Simulation summary

Compound; Symmetry; Functional; Result
Au2Nb; P6/mmm, hexagonal; r2SCAN; maximum ρλ over the transport axes 31.0 ×10⁻¹⁶ Ω m²
AuPtNb6; Pm-3, cubic; r2SCAN; "interband contribution to ε2 at 3 eV 18; interband contribution to ε2 at 5 eV 10"